VNi (P4/nmm, #129), (001) surface plane, film thickness 10.8 Å
functional: r2SCAN meta-GGA
avg. NN distance r_NN: 2.430 angstrom
geometric slab thickness excluding atomic radii: 9.306 angstrom
minimum atomic pair distance r_min: 2.426 angstrom

ScPd5Ag2, (100) film, about 8 Å thick ({110} on the underlying tetragonal axes), with Zn for the outermost Ag
functional: r2SCAN meta-GGA
E_vac − E_F: 4.43 eV

Ga4PAs2Sb (P-42m), neutral O interstitial, 32-atom cell, from the pure elements
functional: r²SCAN+D3(BJ)-ATM
remark: doubtful: it includes the strain energy of another functional's geometry
energy of formation: -1.83 eV

rhombohedral Ir3Te8, selenium-for-tellurium substitution (SeTe) (4-fold site), 1/32 substitution
functional: vdW-DF2
average DOS within approximately ±0.4 eV of the Fermi level: 0.335 states/eV per atom

Cs2AgAs (Cmcm), neutral Cs vacancy, 32-atom cell
functional: DFT (PBEsol)
calculated width of the largest electronic gap close to E_F: 1.047 eV
calculated highest occupied to lowest unoccupied eigenvalue gap: 0.000 eV

pyrite-type GeN2, tin-for-germanium substitution (SnGe), 1/8 substitution
functional: r2SCAN meta-GGA
substitutional energy: 1.13 eV

CaLa2Se4 (P2/m, #10), sodium-for-calcium substitution (NaCa), 1/4 substitution
functional: r2SCAN meta-GGA
substitutional energy: 3.02 eV

Ca2Br3Cl (Pm, #6), silver-for-calcium substitution (AgCa) (next to 5 Br and 1 Cl), 1/8 substitution
functional: DFT (PBEsol)
substitutional energy: 6.12 eV

HgSbAs (P3m1, #156), (11-20) surface plane, film thickness 15.8 Å
functional: DFT (PBEsol)
E_vac − E_F: 4.41 eV

LaPb (I41/amd), (001) surface, 22.1 Å film
functional: HSE06 hybrid DFT
remark: doubtful: it includes the strain energy of another functional's geometry
surface energy per unit area: 0.49 J m-2

Ru2CoAl3 (P-3m1), Ni substituting for Ru, 1 in 12
functional: DFT-LDA
average DOS within approximately ±0.4 eV of the Fermi level: 0.700 states/eV per atom

CsRbPdSe2 (Imm2, #44), (010) surface plane, film thickness 11.4 Å
functional: HSE06 hybrid DFT
ionization potential (IP): 4.46 eV

w-InN, chromium-for-indium substitution (CrIn), 1/24 substitution
functional: HSE06+SOC
largest local spin magnetic moment μ_spin: 2.070 Bohr magnetons
maximum absolute site-resolved orbital moment m_orb: 0.041 Bohr magnetons

ζ′-Au5Sn
functional: AM05
average DOS within approximately ±0.4 eV of the Fermi level: 0.281 states/eV per atom

MgZn4 (C2/m), neutral Zn vacancy, 30-atom cell
functional: N12
average DOS within approximately ±0.4 eV of the Fermi level: 0.327 states/eV per atom

CsGeBrI2 (P1), neutral I-on-Ge antisite, 30-atom cell
functional: DFT (PBEsol)
average nearest-neighbor outward relaxation at the defect site: 0.421 angstrom
max. displacement of host atoms: 0.449 angstrom

MnFe2Pd2Ni7 (P-4m2, #115), platinum-for-palladium substitution (PtPd), 1/8 substitution
functional: r2SCAN meta-GGA
average DOS within approximately ±0.4 eV of the Fermi level: 0.542 states/eV per atom
degree of spin polarisation around E_F: -48.26 %
total magnetization of the cell: 64.26 Bohr magnetons
largest local spin magnetic moment μ_spin: 3.886 Bohr magnetons

YTiSi2O7 (C2, #5)
functional: PBEsol+U
calculated width of the largest electronic gap close to E_F: 2.307 eV
calculated highest occupied to lowest unoccupied eigenvalue gap: 2.307 eV

Ti2Rh5Si (Pbam, #55), neutral antisite rhodium on the silicon sublattice (RhSi), 32-atom supercell, referenced to the pure elements
functional: optB88-vdW
remark: doubtful: it includes the strain energy of another functional's geometry
energy of formation: 2.67 eV

TaMoReS6, neutral antisite molybdenum on the sulfur sublattice (MoS) (next to 1 Re and 2 Ta) in a sheet, periodic cell with 27 atoms
functional: r²SCAN+rVV10
remark: doubtful
ionization potential (IP): 5.46 eV

Ca2CuZn4Ge3 (P-4m2, #115)
functional: r2SCAN meta-GGA
average DOS within approximately ±0.4 eV of the Fermi level: 0.250 states/eV per atom

Zr2N2O (I4/mmm, #139)
functional: SevenNet-l3i5 (machine-learned potential)
volume per atom: 18.3 Å³ per atom

Al7P4As3 (R3, #146)
functional: r2SCAN meta-GGA
a-axis length: 10.41 angstrom
cell parameter along the c axis: 9.633 angstrom

Zr4PtGa (I422, #97), yttrium-for-zirconium substitution (YZr), 1/16 substitution
functional: r2SCAN meta-GGA
a-axis length: 6.722 angstrom
cell parameter along the c axis: 5.463 angstrom
⟨d⟩ from the doped site to its 15 NNs: 3.318 angstrom
lattice volume change on a per-atom basis: 1.445 %

Hf3ZrS8, Te substituting for S (next to 2 Hf and 1 Zr) in a sheet, 1 in 24
functional: TPSS
electron affinity (EA): 5.16 eV

LiAgAl2S4 (I-42m, #121)
functional: HSE06 hybrid DFT
calculated width of the largest electronic gap close to E_F: 3.468 eV
calculated highest occupied to lowest unoccupied eigenvalue gap: 3.468 eV

Mg2Cd3S5 (Imm2, #44)
functional: HSE06 hybrid DFT
calculated smallest direct gap: 2.736 eV

CdZn4Te5 (I-4, #82), neutral zinc vacancy defect (VZn), 30-atom supercell, referenced to the pure elements
functional: r2SCAN meta-GGA
energy of formation: 2.73 eV

Ti2Ni2CuAl5 (P4/mbm, #127), (100) surface plane, film thickness 4.3 Å
functional: r2SCAN meta-GGA
E_vac − E_F: 4.24 eV

TiPtNiZn (I-4m2, #119), (100) surface plane, film thickness 3.8 Å
functional: HSE06 hybrid DFT
remark: doubtful: it includes the strain energy of another functional's geometry
surface energy per unit area: 2.00 J m-2

ZrRuPdGa (I-4m2, #119), neutral ruthenium vacancy defect (VRu), periodic cell with 32 atoms
functional: r2SCAN meta-GGA
average DOS within approximately ±0.4 eV of the Fermi level: 0.381 states/eV per atom

LaIr2B2C (I4/mmm, #139), (100) surface plane, film thickness 9.6 Å
functional: r²SCAN+SOC
average DOS within approximately ±0.2 eV of the Fermi level: 0.391 states/eV per atom